Task: estimate the DFT-r2SCAN result for rhombohedral O9 Sc4 Sr3 (R3, no. 146).
Answer: largest Pockels coefficient 5.13 pm/V, largest n3r 43.1 pm/V and largest n3r over the permittivity along the field 0.79 pm/V

Q: What does HSE06 with spin–orbit coupling give for mobile holes (h⁺) in hexagonal O2 Sc2 Se1 (P6_3/mmc, no. 194)?
A: The highest power factor over relaxation time (300 K) is 5.3 ×10¹⁰ W/(m K² s), the highest power factor over relaxation time (600 K) is 15 ×10¹⁰ W/(m K² s) and the highest power factor over relaxation time (900 K) is 30 ×10¹⁰ W/(m K² s).

Task: estimate the HSE06 with spin–orbit coupling result for electrons in SbSiSe3 (R-3).
Answer: highest power factor over relaxation time (300 K) 15 ×10¹⁰ W/(m K² s), highest power factor over relaxation time (600 K) 34 ×10¹⁰ W/(m K² s) and highest power factor over relaxation time (900 K) 44 ×10¹⁰ W/(m K² s)

Task: estimate the HSE06 with spin–orbit coupling result for electron carriers in triclinic Bi3 O12 Sb1 W2 (P1, no. 1).
Answer: Seebeck coefficient at 900 K (doping 1e+18 per cm³) -658 μV/K, Seebeck coefficient at 900 K (doping 1e+19 per cm³) -460 μV/K, Seebeck coefficient at 900 K (doping 1e+20 per cm³) -264 μV/K and Seebeck coefficient at 900 K (doping 1e+21 per cm³) -89 μV/K

Q: What does DFT-r2SCAN give for AlB2-type NbB2 (P6/mmm)?
A: The mean linear thermal expansion (1000 K) is 8.8 ppm/K and the mean linear thermal expansion (1300 K) is 9.0 ppm/K.

Task: estimate the r²SCAN with spin–orbit coupling result for K2AgP (Cmcm) (remark: The undoped crystal's own electrons and holes change the coefficient by 10 μV/K or more up to 10¹⁸ per cm³ at 900 K, and the second set's often at heavier doping and lower temperature too. Those values hang on the gap, and on giving electrons and holes the same relaxation time. r2SCAN usually makes a gap too narrow. HSE06 gives these bands a gap of 1.83 eV).
Answer: undoped conductivity over relaxation time (a, 900 K) 0.00071 ×10¹⁸ per Ω m s, undoped conductivity over relaxation time (b, 900 K) 0.00066 ×10¹⁸ per Ω m s and undoped conductivity over relaxation time (c, 900 K) 0.0031 ×10¹⁸ per Ω m s

Q: What does DFT-r2SCAN give for hexagonal O8 Sn3 Sr2 (P6_3mc, no. 186)?
A: The rms displacement along one axis at 0 K (Sr) is 0.040 Å, the rms displacement along one axis at 0 K (Sn) is 0.032 Å and the rms displacement along one axis at 0 K (O) is 0.056 Å.

Task: estimate the DFT-r2SCAN result for trigonal Ca1 Ge1 O6 Pt1 (P-31c, no. 163) (600 K).
Answer: lattice thermal conductivity (a) 5.8 W/(m K), lattice thermal conductivity (b) 5.8 W/(m K) and lattice thermal conductivity (c) 1.9 W/(m K)

Q: What does DFT-r2SCAN give for orthorhombic Cs1 Na1 O3 Ti1 (Cmcm, no. 63) (300 K)?
A: The lattice thermal conductivity (a) is 3.9 W/(m K), the lattice thermal conductivity (b) is 2.1 W/(m K) and the lattice thermal conductivity (c) is 7.5 W/(m K).

Q: What does r²SCAN+rVV10 give for orthorhombic Ba1 Ca1 Cd1 Sb2 (Cmc2_1, no. 36)?
A: The highest phonon frequency is 219 cm-1, the mean phonon frequency is 107 cm-1, the Debye temperature of the mean phonon frequency is 206 K, the widest phonon gap is 0 cm-1, the zero point energy is 20.0 meV/atom and the isochoric specific heat at 298 K is 0.228 J/(g K).

Task: estimate the DFT-HSE06 result for the O 1s core level of Cu2MgO3 (Pmmn).
Answer: binding energy from the valence band top 527.10 eV

Task: estimate the r²SCAN+U result for MnAl2O4 spinel (Fd-3m, no. 227).
Answer: net moment 0.00 μB/atom